Within r2SCAN meta-GGA, CaScMg2 (P4/mmm) is found to have a distance between the nearest scandium and magnesium atoms of 3.14 Å and a distance between the nearest calcium and magnesium atoms of 3.42 Å.

Within r²SCAN+U, Cu₇Mn₁₁O₂₄ (P1) is found to have a distance between the nearest manganese and oxygen atoms of 1.87 Å and a distance between the nearest copper and oxygen atoms of 1.94 Å.

Within r2SCAN meta-GGA, SrSbTeO₆ (P3̄1c) is found to have a distance between the nearest antimony and oxygen atoms of 2.00 Å, a distance between the nearest tellurium and oxygen atoms of 2.06 Å and a distance between the nearest strontium and oxygen atoms of 2.57 Å.

rhombohedral pyrochlore La₃Zn₂Sb₃O₁₄ was studied in r2SCAN meta-GGA, where its distance between the nearest zinc and oxygen atoms equals 1.88 Å, its distance between the nearest antimony and oxygen atoms equals 1.94 Å and its distance between the nearest lanthanum and oxygen atoms equals 2.42 Å.

Ta₃MnFe₈ (R3m) was studied in r2SCAN meta-GGA, where its shortest Fe–Fe bond length equals 2.40 Å, its distance between the nearest tantalum and iron atoms equals 2.77 Å and its distance between the nearest manganese and iron atoms equals 2.82 Å.

Within r2SCAN meta-GGA, Ba₃Pd₄Zn₂ (C2/m) is found to have a distance between the nearest palladium and zinc atoms of 2.58 Å and a distance between the nearest barium and palladium atoms of 3.22 Å.

Within r²SCAN+rVV10, Rb₂CdUSe₄ (P2/m) is found to have a distance between the nearest uranium and selenium atoms of 2.83 Å, a distance between the nearest cadmium and selenium atoms of 2.86 Å and a distance between the nearest rubidium and selenium atoms of 3.34 Å.

ordered Hf₀.₅Zr₁.₅Ni (P4mm) was studied in r2SCAN meta-GGA, where its distance between the nearest hafnium and nickel atoms equals 2.74 Å and its distance between the nearest zirconium and nickel atoms equals 2.78 Å.